LDA gives a neutral Ta vacancy defect in Ta$_{2}$NbAl$_{9}$ (C2/m) (calculated in a cell of 36 atoms) a density of states N(E) averaged over approximately E$_{F}$ ± 0.4 eV of 0.197 states/eV per atom.
MACE-MPA-0 (machine-learned potential) gives HfWN$_{2}$ (P-6) a bulk elastic modulus of 242 GPa.